Simulation summary

| Compound | Case | Functional | Remark | Transition-state energy relative to the adsorbed reactant [eV] |
|---|---|---|---|---|
| HCHO* → CH₂* + O* on Ir(111) precovered with 7.8 Cl/nm² | lateral cell area: 1.03 nm² | RPBE//rev-vdW-DF2 | the layer rearranges into a higher form than its reference, and a lower one may exist; an adsorbed state may be short-lived; the barrier may be too high, as the path starts above the reactants' lowest state; the search may have missed a lower arrangement of the layer; a lower path, on which other bonds change too, may exist; the reactant is unbound in this method, so this means little | 2.47 |